DFT results

Compound & Case & Functional & Remark & Result \\
\hline
hydroxylated monoclinic HfO₂(1̄11) surface (2.3 terminal OH/nm², 2.3 bridging OH/nm²) & N atom (bonded to 2 N, and to Hf of the surface) of intact adsorbed benzotriazole, coverage 0.76 per nm² & PBEsol ΔSCF on r2SCAN+rVV10 geometries & its lab check passed, but had no case like this & nitrogen 1s ionisation energy referred to the adsorbate-free surface's vacuum level after calibration against a single measured line 406.09 eV \\
(101) face of alpha-cristobalite SiO₂ carrying 4.9 hydroxyls per square nanometre as single silanols & N atom (in C8H20MoN3; bonded to 2 H and Mo; accepting an H bond from O) of the adsorbed product of the step O-Mo(NtBu)2(NMe2)* + NH3 → O-Mo(NtBu)2(NH2)* + HNMe2 (earlier: Mo(NtBu)2(NMe2)2 binds at O-H and loses NMe2 as HNMe2), coverage 0.61 per nm² & r2SCAN ΔSCF on r2SCAN+rVV10 geometries & its lab check passed, but had no case like this; the product may have lower forms & nitrogen 1s ionisation energy referred to the adsorbate-free surface's vacuum level after calibration against a single measured line 404.09 eV \\
(0001) surface of β-Si₃N₄ with NH₂ and NH coverages of 6.0 and 6.0 nm⁻² & N atom (in Cl3H3MoN2; bonded to H, N and Mo) of the adsorbed product of the step N-MoCl4* + N2H4 → N-MoCl3(NHNH2)* + HCl (earlier: MoCl5 binds at N-H and loses Cl as HCl), coverage 0.67 per nm² & HSE06 ΔSCF on r2SCAN+rVV10 geometries & its lab check passed, but had no case like this; the product may have lower forms & nitrogen 1s ionisation energy referred to the adsorbate-free surface's vacuum level after calibration against a single measured line 402.20 eV; XPS chemical shift of N 1s from the substrate component 1.76 eV \\
uncovered (111) face of CoSi₂ with a terminal silicon–cobalt–silicon trilayer & N atom (bonded to 2 C and Hf, and to Si of the surface; one of 3 alike) of intact adsorbed Hf(NEtMe)4, coverage 0.91 per nm² & RPBE ΔSCF on r2SCAN+rVV10 geometries & its lab check passed, but had no case like this & Fermi-referenced N 1s XPS binding energy calibrated to a single measured peak 398.90 eV \\
bare TiN(100) & surface N atom (bonded to 5 Ti, and to Mo of the adsorbate; level with the adsorbate-free surface's top heavy atom) beside intact adsorbed MoF6, coverage 0.86 per nm² & RPBE ΔSCF on r2SCAN+rVV10 geometries & its lab check passed, but had no case like this & Fermi-referenced N 1s XPS binding energy calibrated to a single measured peak 397.29 eV; XPS chemical shift of N 1s from the substrate component 0.07 eV \\
Ru(0001), with a quarter layer of O in hcp hollows (2×2) & N atom (bonded to 3 C, and to Ru of the surface) of intact adsorbed NMe3, coverage 0.99 per nm² & PBEsol ΔSCF on r2SCAN+rVV10 geometries & its lab check passed, but had no case like this & Fermi-referenced N 1s XPS binding energy calibrated to a single measured peak 399.88 eV \\
AlN(0001), with NH2 on three in four of the top Al atoms and NH3 on the rest & surface N atom (bonded to H and Al, and to C of the adsorbate; accepting 2 H bonds from N, donating an H bond to N; level with the adsorbate-free surface's top heavy atom) beside reacted CF2 (turned into CHF2 (with H from the slab, on N)), coverage 1.00 per nm² & r2SCAN ΔSCF on r2SCAN+rVV10 geometries & its lab check passed, but had no case like this; the slab has an unscreened polarization field; the slab's own field lowers the top's lines by roughly 0.55 eV against the substrate's; other products may be lower & nitrogen 1s ionisation energy referred to the adsorbate-free surface's vacuum level after calibration against a single measured line 402.11 eV; XPS chemical shift of N 1s from the substrate component 1.40 eV; initial-state term of ΔEB(N 1s) relative to the substrate line 0.47 eV \\
clean (111) surface of iridium & N atom (bonded to 3 H, and to Ir of the surface) of intact adsorbed NH3, coverage 0.98 per nm² & RPBE ΔSCF on r2SCAN+rVV10 geometries & - & Fermi-referenced N 1s XPS binding energy calibrated to a single measured peak 400.12 eV \\
p(2×1)-O/Mo(110) (0.5 ML, threefold hollow) & N atom (in C9H17HfN2; bonded to 2 C and Hf, and to Mo of the surface) of reacted HfCp(NMe2)3 (split into C9H17HfN2 (on Mo and O) and C2H6N (on Mo)), coverage 0.89 per nm² & RPBE ΔSCF on r2SCAN+rVV10 geometries & its lab check passed, but had no case like this; other products may be lower & Fermi-referenced N 1s XPS binding energy calibrated to a single measured peak 398.22 eV \\
clean, distorted cubic TaN(100) surface & surface N atom (bonded to 5 Ta, and to Si of the adsorbate; 0.6 Å below the adsorbate-free surface's top heavy atom) beside intact adsorbed SiH4, coverage 0.65 per nm² & RPBE ΔSCF on r2SCAN+rVV10 geometries & its lab check passed, but had no case like this; the thin slab distorts; the surface is metastable, as it has a lower form; the slab is probably too thin, so it may be 0.4 eV off; at best metastable, as a reacted form is lower & Fermi-referenced N 1s XPS binding energy calibrated to a single measured peak 397.96 eV; XPS chemical shift of N 1s from the substrate component -0.49 eV \\
clean (110) surface of tungsten & N atom (in C2H6N; bonded to 2 C, and to 2 W of the surface) of the adsorbed product of the step SiMe3(NMe2) → SiMe3* + NMe2*, coverage 0.88 per nm² & RPBE ΔSCF on r2SCAN+rVV10 geometries & its lab check passed, but had no case like this; the product may have lower forms & Fermi-referenced N 1s XPS binding energy calibrated to a single measured peak 398.68 eV \\
amorphous HfO₂ capacitor with TaN(001) electrodes and 4.8 excess O atoms per nm² & mean line of the regular N atoms inside the electrode in a stack & LAK ΔSCF on r2SCAN geometries & one small model of the interface; the stack has a lower, rebuilt form & XPS binding energy of N 1s with respect to the Fermi level, calibrated to a single experimental line 397.97 eV \\
gaseous trimethylamine (NMe3) & N atom (bonded to 3 C), isolated molecule & RPBE ΔSCF on r2SCAN+rVV10 geometries & - & N 1s ionization potential (IP, relative to vacuum, aligned to one experimental line) 404.74 eV; N 1s binding energy shift relative to N bonded to 3 H in gas-phase NH₃ -0.78 eV \\
TiN(001)/a-HfO₂/TiN(001) MIM structure & N atom (bonded to 6 Ti at 2.09 to 2.15 Å; 3.0 Å from the defect's centre; 2.1 Å into the electrode from the electrode's outer plane) at an N vacancy (4.2 Å into the electrode from the electrode's outer plane) in a stack & LAK ΔSCF on r2SCAN geometries & atoms' shifts narrowly missed their lab check; one small model of the interface; the stack has a lower, rebuilt form & XPS binding energy of N 1s with respect to the Fermi level, calibrated to a single experimental line 397.23 eV; N 1s core-level shift relative to the mean binding energy inside the defect-free electrode 0.17 eV \\
gaseous tris(dimethylamido)(methyl)tin (SnMe(NMe2)3) & N atom (bonded to 2 C and Sn; one of 3 alike), isolated molecule & HSE06 ΔSCF on r2SCAN+rVV10 geometries & - & N 1s ionization potential (IP, relative to vacuum, aligned to one experimental line) 403.31 eV; N 1s binding energy shift relative to N bonded to 3 H in gas-phase NH₃ -2.21 eV \\
clean Si(100)-p(2×2) surface with asymmetric dimers & N atom (bonded to 2 C and Si) of intact adsorbed SiH(NMe2)3, coverage 0.85 per nm² & PBEsol ΔSCF on r2SCAN+rVV10 geometries & its lab check passed, but had no case like this; at best metastable, as a reacted form is lower & nitrogen 1s ionisation energy referred to the adsorbate-free surface's vacuum level after calibration against a single measured line 405.42 eV \\
hydroxylated monoclinic ZrO₂(1̄11) surface (4.5 bridging OH/nm²) & N atom (in C7H12HfNO; bonded to 2 C and Hf, and to Zr of the surface) of the adsorbed product of the step O-Hf(C5H5)(NMe2)2* + H2O → O-Hf(C5H5)(NMe2)(OH)* + HNMe2 (earlier: HfCp(NMe2)3 binds at O-H and loses NMe2 as HNMe2), coverage 0.75 per nm² & r2SCAN ΔSCF on r2SCAN+rVV10 geometries & its lab check passed, but had no case like this; the product may have lower forms & nitrogen 1s ionisation energy referred to the adsorbate-free surface's vacuum level after calibration against a single measured line 402.89 eV \\
clean RuAl(110) surface & N atom (bonded to 2 H, and to 2 Ru of the surface) of intact adsorbed NH2, coverage 1.00 per nm² & r2SCAN ΔSCF on r2SCAN+rVV10 geometries & its lab check passed, but had no case like this & Fermi-referenced N 1s XPS binding energy calibrated to a single measured peak 398.37 eV \\